According to DFT-PBEsol, PbSnS2 (Pmmn) has an average volume per atom of 25 Å³/atom.

At the DFT (LDA) level, Au_{Si} in Ir2Si (Pnma) (substitution level 1/8) shows an electronic DOS in a window of about ±0.4 eV centered on the Fermi energy of 0.576 states/eV per atom.

According to DFT-PBEsol, Cd_{In} in In2MnTeO8 (Cmmm) (substitution level 1/4) has a computed energy separation between the highest filled and lowest empty states of 0.000 eV.

According to DFT-PBEsol, ZrTa8Nb2 (C2/m) has a softest optical mode frequency at q = 0 (negative if unstable) of 66.88 cm^-1.